Calculated properties

With DFT-r2SCAN, we obtain for amorphous Fe65Co24B11 (remark: a learned potential made the glass) a harmonic specific heat at 500 K of 0.463 kJ/(kg K) and a harmonic specific heat at 600 K of 0.469 kJ/(kg K).
With r²SCAN+rVV10, we obtain for SiBOxNy glass (Si:B = 68:32, O:N = 50:50) (remark: a learned potential made the glass) a harmonic specific heat at 100 K of 0.219 kJ/(kg K), a harmonic specific heat at 150 K of 0.375 kJ/(kg K), a harmonic specific heat at 200 K of 0.517 kJ/(kg K), a harmonic specific heat at 250 K of 0.641 kJ/(kg K), a harmonic specific heat at 300 K of 0.749 kJ/(kg K) and a harmonic specific heat at 400 K of 0.916 kJ/(kg K).
With DFT-r2SCAN, we obtain for glassy Mo0.52Zr0.36Co0.12 (remark: a learned potential made the glass) a harmonic specific heat at 500 K of 0.273 kJ/(kg K) and a harmonic specific heat at 600 K of 0.274 kJ/(kg K).
Calculations on Sn0.78Ge0.22O2 glass with r²SCAN+rVV10 (remark: a learned potential made the glass) yield a harmonic specific heat at 500 K of 0.470 kJ/(kg K) and a harmonic specific heat at 600 K of 0.487 kJ/(kg K).